DFT results

With DFT (LDA), we obtain for lead(II) titanate (PbTiO3) (space group P4mm) an a of 3.865 Å, a c of 4.032 Å, a crystal density of 8.355 g/cm3, a mean nearest-neighbour (NN) spacing of 2.001 Å, a shortest Pb–neighbor distance in the first coordination shell of 2.516 Å and a longest Pb bond length in the first coordination shell of 2.756 Å. In experiments on PbTiO3 (P4mm), a = 3.902, c = 4.147 Å (tetragonal) and the density is 7.82 g/cm³ (macedonite, tetragonal, natural mineral).
Calculations on Cs2O6SSeZn (space group R-3m) (+1% (0001) biaxial strain) with DFT-PBEsol yield an a of 5.577 Å, a c of 41.48 Å, a crystal density of 4.799 g/cm3, a mean nearest-neighbour (NN) spacing of 1.957 Å, a shortest Cs–neighbor distance in the first coordination shell of 3.103 Å and a longest Cs bond length in the first coordination shell of 3.777 Å.